DFT results

Crystal; Symmetry; System; Method; Result
GaAl3Sb2As2; Amm2; -; DFT (PBEsol); "unit cell dimension a 4.187 Å; unit cell dimension b 8.368 Å; c-axis length 11.83 Å; mass density 4.358 g/cm^3; mean distance to the closest neighbouring atom 2.530 Å"
In2AlAs3; P3m1, no. 156; -; HSEsol; calculated minimum vertical band gap 0.869 eV
AgCd2AlS4; Pmn2_1, no. 31; -; DFT (PBEsol); volume 22.7 A^3/atom
Sn2Ge2SSe3; R-3m, no. 166; +1.6% equibiaxial strain in (0001); PET-MAD-S 1.6 (machine-learned potential); "elastic strain energy 3.042 meV per atom; avg. in-plane stress (+ = tension) 1.248 GPa"